First-principles data

| Formula | Space group | System | Theory | Remark | Cell spin magnetic moment [μ_B] | Largest local magnetic moment (spin contribution) [μ_B] |
|---|---|---|---|---|---|---|
| ScTaO4 | C2/c | scandium-site titanium, 1 in 4 | DFT-r2SCAN | - | 1 | 0.726 |
| W4S5Se3 | Cm | tungsten-site antimony (site 2 of 4), 12.5% Sb | r2SCAN+D3(BJ) | - | 1 | 0.252 |
| Al2O3 | R3m | neutral aluminum monovacancy (5-fold site), 35-atom cell | DFT-PBEsol | - | 2.926 | 0.372 |
| willemite-II Si3N4 | - | neutral silicon monovacancy, 28-atom cell | DFT (LDA) | - | 4 | 0.429 |
| ZrO2 | P42/nmc | Cl substituting for O, 1 in 16 | SCAN | - | 1 | 0.342 |
| rocksalt RbH | Fm-3m | neutral interstitial hydrogen, 32-atom cell | DFT-PBEsol | - | 1 | 0.018 |
| novgorodovaite (CaCH2O3Cl) | - | calcium-site lanthanum, 1 in 4 | vdW-DF-cx | - | 1 | 0.212 |
| rhombohedral BiFeO3 | - | bismuth-site lead, 1 in 6 | DFT-PBE | - | 1 | 3.875 |
| sphalerite-type CdSe | - | cadmium-site manganese, 12.5% Mn | DFT-PBEsol | - | 5 | 4.222 |
| Li2VAlO4 | Pmmn | neutral antisite lithium on the vanadium sublattice, 32-atom cell | DFT-PBEsol | - | 4 | 1.055 |
| WMoS3Te | P3m1 | tungsten-site antimony, 1 in 4 | r2SCAN+rVV10 | doubtful | 0.252 | 0.065 |
| α-LiSiNO | - | neutral nitrogen monovacancy, 32-atom cell | DFT-PBE | - | 1 | 0.068 |
| GaAlN2 | P3m1 | Mg substituting for Al, 1 in 9 | DFT-PBEsol | doubtful: the moment doesn't fit the electron count, so bands are partly filled on this k-mesh | 0.600 | 0.045 |
| NaCl | - | neutral sodium monovacancy, 54-atom cell | DFT-PBEsol | - | 0.906 | 0.065 |
| InGaSeTe | P-6m2 | gallium-site tin, under -0.5% of biaxial strain in the (0001) plane (on the ordered crystal's own axes), 1 in 8 | PBE0 | doubtful | 0.000 | 0.000 |
| B20 OsSi | - | neutral silicon monovacancy, 32-atom cell | DFT (LDA) | - | 0.019 | 0.005 |